{"formula": "H-covered diamond(111)", "case": "reaction H* → H(g) (desorption of a radical) at a surface C atom, 0.88 nm² slab cell", "xc": "r2SCAN+rVV10", "length of the C-H bond before it breaks [Å]": 1.10}